{"formula": "RuCl2(CO)3 on Si/Ru(0001) at an Si precoverage of 12.6 atoms/nm²", "case": "slab area 1.59 × 10⁻¹⁴ cm² per cell", "xc": "rev-vdW-DF2", "remark": "the surface itself rearranges; an adsorbed state may be short-lived; it may split as it lands; the layer has a lower arrangement that the search missed; the search may have missed a lower arrangement of the layer", "net Bader charge on the adsorbate [e]": -1.74, "work function change on adsorption [eV]": 0.05, "highest harmonic wavenumber of the adsorbate [cm-1]": 2030}